{"compound": "indium gallium zinc oxide (InGaZnO4)", "space_group": "P2/m", "system": "Sn–vacancy defect pair (Sn(In)–V(In)), Ga and Zn ordered in rows, charge -1, spin 1/2, on the In site with 6 O at a mean 2.19 Å and the In site with 6 O at a mean 2.19 Å, about C1 symmetry, nucleus: In with 6 O at 2.09 to 2.26 Å, 2.23 Å from the atom with the most spin", "method": "r2SCAN on HSE06 geometries", "CQ(¹¹⁵In) [MHz]": 146, "net spin within the atom's Voronoi cell [electrons]": -0.006}
{"compound": "bixbyite indium sesquioxide", "system": "Cr substitutional on In (Cr(In)), charge 0, spin 3/2, on the In site with 6 O at a mean 2.18 Å, about S6 symmetry, nucleus: In with 6 O at 2.13 to 2.24 Å, 3.81 Å from the atom with the most spin, mean of 6 alike", "method": "r2SCAN on HSE06 geometries", "remark": "the sign means little, as η is near 1", "CQ(¹¹⁵In) [MHz]": 112}